Formula & Case & Functional & Remark & Result \\
\hline
SiO2 on Si3N4 & O vacancy (charge -1; spin moment 1 μB; 0.4 Å into the amorphous SiO2 from the interface; nearest its centre are Si at 1.4 Å, Si at 1.5 Å and O at 2.2 Å) in a stack & PBEsol on HSE06 geometries & atoms' shifts narrowly missed their lab check; one small model of the interface; the carrier is trapped on other atoms nearby & initial-state contribution to the defect-induced Si 2p binding-energy shift of an atom 1.4 Å from the defect's center -0.84 eV; initial-state contribution to the defect-induced Si 2p binding-energy shift of an atom 1.5 Å from the defect's center -0.82 eV; initial-state contribution to the defect-induced O 1s binding-energy shift of an atom 2.2 Å from the defect's center -0.42 eV; initial-state contribution to the defect-induced O 1s binding-energy shift of an atom 2.4 Å from the defect's center -0.50 eV; initial-state contribution to the defect-induced O 1s binding-energy shift of an atom 2.5 Å from the defect's center -0.66 eV; initial-state contribution to the defect-induced O 1s binding-energy shift of an atom 2.6 Å from the defect's center -0.72 eV \\
SiO$_{2}$/GaN (polar faces) & O vacancy with added F (charge +1; 1.0 Å into the amorphous SiO2 from the interface at the Ga face (0001) of GaN; nearest its centre are F at 0.0 Å, Si at 1.7 Å and Ga at 2.1 Å) in a stack & PBEsol on HSE06 geometries & atoms' shifts narrowly missed their lab check; one small model of the interface & initial-state contribution to the defect-induced Si 2p binding-energy shift of an atom 3.6 Å from the defect's center 0.44 eV; initial-state O 1s BE shift due to the defect for the atom with the lower of 2 distinct values 3.7 Å from its center 0.30 eV; defect-induced initial-state O 1s binding-energy shift for one atom 3.7 Å from the defect center (higher-valued of 2 site types at that distance) 0.48 eV \\
SiO$_{2}$/4H-SiC(11-20) stack & N on C's site with added H (charge +2; 0.5 Å into the 4H-SiC from the interface; nearest its centre are Si at 1.0 Å, O at 1.1 Å and H at 1.8 Å) in a stack & PBEsol on HSE06 geometries & atoms' shifts narrowly missed their lab check; one small model of the interface & initial-state contribution to the defect-induced Si 2p binding-energy shift of an atom 1.0 Å from the defect's center 2.30 eV; initial-state contribution to the defect-induced O 1s binding-energy shift of an atom 1.1 Å from the defect's center 3.80 eV; initial-state contribution to the defect-induced C 1s binding-energy shift of an atom 2.4 Å from the defect's center 1.23 eV; initial-state contribution to the defect-induced Si 2p binding-energy shift of an atom 2.5 Å from the defect's center 1.69 eV; initial-state contribution to the defect-induced Si 2p binding-energy shift of an atom 2.6 Å from the defect's center 1.50 eV; initial-state contribution to the defect-induced Si 2p binding-energy shift of an atom 2.7 Å from the defect's center 1.60 eV \\
Hf$_{0.5}$Zr$_{0.5}$O$_{2}$/SiO$_{2}$/Si(001) & O vacancy (charge 0; 1.7 Å into the amorphous SiO2 from the SiO2/Hf0.5Zr0.5O2 interface nearest the channel's lower face; nearest its centre are Si at 1.4 Å, Si at 1.5 Å and O at 2.4 Å) in a stack & PBEsol on HSE06 geometries & atoms' shifts narrowly missed their lab check; one small model of the interface & initial-state contribution to the defect-induced Si 2p binding-energy shift of an atom 3.6 Å from the defect's center -0.01 eV; initial-state contribution to the defect-induced O 1s binding-energy shift of an atom 3.6 Å from the defect's center 0.00 eV; initial-state contribution to the defect-induced Zr 3d binding-energy shift of an atom 3.7 Å from the defect's center -0.04 eV \\
nitrided SiO$_{2}$ on Si$_{0.75}$Ge$_{0.25}$(110) pseudomorphically strained to Si & Si dangling bond (backed by two Si and one Ge) (charge -1; 0.6 Å into the Si0.75Ge0.25 from the interface; nearest its centre are Si at 0.0 Å, Si at 2.4 Å and Si at 2.4 Å) in a stack & PBEsol on HSE06 geometries & atoms' shifts narrowly missed their lab check; one small model of the interface & initial-state contribution to the defect-induced Si 2p binding-energy shift of an atom 0.0 Å from the defect's center -1.00 eV; defect-induced Si 2p core-level binding energy shift (initial-state approximation, mean of 2 atoms at 2.4 Å from the defect centre) -0.52 eV; initial-state contribution to the defect-induced Ge 2p binding-energy shift of an atom 2.4 Å from the defect's center -0.50 eV; initial-state contribution to the defect-induced O 1s binding-energy shift of an atom 3.2 Å from the defect's center -0.44 eV; initial-state contribution to the defect-induced O 1s binding-energy shift of an atom 3.4 Å from the defect's center -0.46 eV; initial-state contribution to the defect-induced O 1s binding-energy shift of an atom 3.5 Å from the defect's center -0.34 eV \\